Calculated properties

[r²SCAN] InGaZnO4 in the amorphous phase, In atom (neighbours O at 2.13, 2.13, 2.18, 2.20, 2.23 and 2.37 Å; nearest metal Ga at 2.99 Å; 4.37 Å from the defect) at interstitial H (charge 0; as H on metal; nearest metals Zn at 1.7 Å, In at 2.2 Å, Ga at 2.7 Å, Ga at 3.1 Å and Ga at 3.2 Å) (remark: a learned potential made the glass; the structure isn't a minimum in HSE06; this method's Ga and In couplings were 30 to 70% too small in two measured radicals; the isotropic part lacks core polarization; this form is never the stable one in HSE06): isotropic ¹¹⁵In hyperfine coupling = -24.4 MHz, principal ¹¹⁵In hyperfine value (smallest in size) = -23.9 MHz, principal ¹¹⁵In hyperfine value (middle in size) = -24.6 MHz, principal ¹¹⁵In hyperfine value (largest in size) = -24.8 MHz